Calculated properties

Formula & Symmetry & Theory & Result \\
\hline
Ti$_3$W(PO$_4$)$_6$ & R3 & DFT-r2SCAN & rms displacement along one axis at 0 K (Ti) 0.039 Å; rms displacement along one axis at 0 K (W) 0.027 Å; rms displacement along one axis at 0 K (P) 0.040 Å; rms displacement along one axis at 0 K (O) 0.062 Å \\
Mg6CdZnO8 & P4/mmm & DFT-r2SCAN & rms displacement along one axis at 0 K (Mg) 0.049 Å; rms displacement along one axis at 0 K (Cd) 0.032 Å; rms displacement along one axis at 0 K (Zn) 0.041 Å; rms displacement along one axis at 0 K (O) 0.054 Å \\
Mn$_2$Co$_3$Ga & P$\bar{3}$m1 & DFT-r2SCAN & rms displacement along one axis at 0 K (Mn) 0.038 Å; rms displacement along one axis at 0 K (Co) 0.038 Å; rms displacement along one axis at 0 K (Ga) 0.038 Å \\
Zr$_2$RuPdBi$_2$ & I$\bar{4}$2d & DFT-r2SCAN & rms displacement along one axis at 0 K (Zr) 0.036 Å; rms displacement along one axis at 0 K (Ru) 0.034 Å; rms displacement along one axis at 0 K (Pd) 0.035 Å; rms displacement along one axis at 0 K (Bi) 0.030 Å \\
SrZnAsF & P4/nmm & DFT-r2SCAN & rms displacement along one axis at 0 K (Sr) 0.042 Å; rms displacement along one axis at 0 K (Zn) 0.048 Å; rms displacement along one axis at 0 K (As) 0.042 Å; rms displacement along one axis at 0 K (F) 0.062 Å \\
CaBe2Ge2-type LaNi$_2$As$_2$ & - & DFT-r2SCAN & rms displacement along one axis at 0 K (La) 0.034 Å; rms displacement along one axis at 0 K (Ni) 0.048 Å; rms displacement along one axis at 0 K (As) 0.039 Å \\
MnSe$_2$O$_5$ & Pbcn & r²SCAN+U & rms displacement along one axis at 0 K (Mn) 0.046 Å; rms displacement along one axis at 0 K (Se) 0.041 Å; rms displacement along one axis at 0 K (O) 0.066 Å \\
Mg$_2$In$_2$SeS$_4$ & P$\bar{3}$m1 & r²SCAN+rVV10 & rms displacement along one axis at 0 K (Mg) 0.062 Å; rms displacement along one axis at 0 K (In) 0.042 Å; rms displacement along one axis at 0 K (Se) 0.044 Å; rms displacement along one axis at 0 K (S) 0.054 Å \\